Task: estimate the RPBE on r2SCAN+rVV10 geometries result for one Pt atom on free-standing graphene with a single C vacancy, at 4% biaxial tension (remark: the same calculation in r2SCAN+rVV10 missed its lab check).
Answer: E_b at the lowest-energy site, relative to the free atom (positive = bound) 7.46 eV, transition-state energy for penetration relative to the free atom -5.71 eV, ΔE_min (ref. adatom on pristine sheet) -6.12 eV and energy at the top of the pass-through path measured from the adatom state on the pristine monolayer -4.37 eV